crystal; space group; case; method; remark; ε(-/2-) − E_v [eV]; E_c − ε(-/2-) [eV]
Pb2ZrTiO6; R3m, rhombohedral; Re_Zr; DD-RSH-CAM; "spin-orbit coupling matters here, and is left out; less sure for a partly filled d or f shell"; 3.80; 0.62